DFT results

transition state in the aqueous cleavage of the Ge-H bond of GeH2(GeH3)-H (a cluster model of germanium) by water (helped by NH3), 3 further explicit waters, etchant at 1 mol/L, direct path with no adduct; at this point: Ge-O forms, Ge-H breaks and H transfer | ωB97M-V/SMD//B3LYP-D4 | Ge-H Wiberg bond order (bond to the leaving group): 0.23 | intrinsic atomic orbital charge on the central Ge: 0.59 e | intrinsic atomic orbital charge on the leaving H: -0.33 e | Ge-O Wiberg bond order (forming bond): 0.57
the transition state in the aqueous cleavage of the Ge-H bond of GeH2(GeH3)-H (a cluster model of germanium) by water (helped by H3PO4), 3 further explicit waters, etchant at 1 mol/L, direct path with no adduct; at this point: Ge-O forms, Ge-H breaks and 2 H transfers | ωB97M-V/SMD//B3LYP-D4 | Ge-H Wiberg bond order (bond to the leaving group): 0.41 | intrinsic atomic orbital charge on the central Ge: 0.49 e | intrinsic atomic orbital charge on the leaving H: -0.15 e | Ge-O Wiberg bond order (forming bond): 0.25
the transition state in the aqueous cleavage of the Ge-H bond of Ge(SiH3)3-H (a cluster model of SiGe) by water (helped by NH3), 3 further explicit waters, etchant at 1 mol/L, direct path with no adduct; at this point: Ge-O forms, Ge-H breaks and H transfer | ωB97M-V/SMD//B3LYP-D4 | Ge-H Wiberg bond order (bond to the leaving group): 0.25 | intrinsic atomic orbital charge on the central Ge: 0.20 e | intrinsic atomic orbital charge on the leaving H: -0.30 e | Ge-O Wiberg bond order (forming bond): 0.50